First-principles data

We ran r2SCAN meta-GGA on WAl₃ (C2/m) and found that its reflectance (λ = 450 nm) is 52 %, its reflectance (λ = 550 nm) is 51 %, its reflectance (λ = 633 nm) is 49 % and its reflectance (λ = 650 nm) is 49 %.
When WAl₆ (Cmcm) is calculated with r2SCAN meta-GGA, the reflectance (λ = 450 nm) is 56 %, the reflectance (λ = 550 nm) is 54 %, the reflectance (λ = 633 nm) is 54 % and the reflectance (λ = 650 nm) is 54 %.
We ran r2SCAN meta-GGA on Mg₃CuGa₃Ge₂ (P6̄2m) and found that its reflectance (λ = 450 nm) is 65 %, its reflectance (λ = 550 nm) is 62 %, its reflectance (λ = 633 nm) is 68 % and its reflectance (λ = 650 nm) is 69 %.
We ran r2SCAN meta-GGA on SrRu₂Si₂ (Fddd) and found that its reflectance (λ = 450 nm) is 45 %, its reflectance (λ = 550 nm) is 42 %, its reflectance (λ = 633 nm) is 43 % and its reflectance (λ = 650 nm) is 43 %.